First-principles data

| Compound | Space group | Theory | E$_{form}$ [eV/atom] |
|---|---|---|---|
| potassium platinum telluride K$_4$PtTe$_2$ | R$\bar{3}$m, #166 | r²SCAN+rVV10 | -0.93 |
| rubidium copper mercury sulfide RbCuHgS$_2$ | Cccm, #66 | r²SCAN+rVV10 | -0.58 |